DFT results

At the MS-B86bl level, In3Al3P5N in P3m1 shows a theoretical bandgap of 0.0 eV. According to hybrid DFT (HSE06), Ca3ZnAl3Sn2 in P-62m (remark: doubtful: it includes the strain energy of another functional's geometry) has an enthalpy of formation of -0.4 eV per atom.